At the DFT (PBE) level, V₁₂S₇ (space group P6̄) shows a V/N of 13 Å3/atom.
At the r2SCAN+rVV10 level, TlSnSbSe₃ (space group P6₃) shows a B_0 of 26 GPa.
At the r2SCAN+U level, AgMnF3 (space group R3m) shows a net magnetic moment μ of 0.0 μ_B/atom.
At the r2SCAN meta-GGA level, Mn₃Al₅ (space group I4/mmm) shows a maximum local magnetic moment of 3.16 μB, a μ_0M of 0.29 T, an absolute spin polarisation at the Fermi level of 24 % and a lowest energy among non-FM spin configurations, referenced to FM of -41 meV per magnetic atom.